With HSE06, we obtain for monoclinic FPtTe₂ (C2/m) a calculated band gap Eg of 0.6 eV.
Calculations on triclinic MgMn₄Nb₄O₂₄Ta₄ (P1) with HSE06 yield a calculated band gap Eg of 1.6 eV.